First-principles data

Task: estimate the r²SCAN result for coesite (silica) (under biaxial strain of +0.75% in the (001) plane).
Answer: strain-induced change in total energy 0.627 meV atom⁻¹ and average in-plane stress (tensile positive) 1.607 GPa

Q: What does SevenNet-l3i5 (machine-learned potential) give for Cu2AlGaO4 (P-3m1) (-1.6% biaxial strain in the (10-10) plane)?
A: The strain-induced change in total energy is 7.326 meV atom⁻¹ and the average in-plane stress (tensile positive) is -6.985 GPa.

Q: What does optB88-vdW give for InGa3SeS3 (P3m1) (under biaxial strain of -0.8% in the (0001) plane)?
A: The strain-induced change in total energy is 0.968 meV atom⁻¹ and the average in-plane stress (tensile positive) is -0.833 GPa.

Task: estimate the PET-OMat-S (machine-learned potential) result for MnCo7 (P4/mmm) (-1.2% biaxial strain in the (001) plane).
Answer: strain-induced change in total energy 2.169 meV atom⁻¹ and average in-plane stress (tensile positive) -2.641 GPa